Zn2Ag3CuSr4 (#8), +2% biaxial strain in the (001) plane; PBEsol; theoretical E_gap: 0.00 eV
CSe2 (#136), at 6 GPa; GLLB-SC; theoretical E_gap: 1.46 eV
ordered RbTe0.75Se0.25 (#6), on the lattice of Cs4Te3Se; r2SCAN; theoretical E_gap: 1.12 eV
PdRb2H6 (#225); WC; theoretical E_gap: 3.55 eV